Computed values

According to PBE0@PBE, Ag$_{4}$OS (P$\bar{4}$3m) has a calculated band gap of 2.64 eV.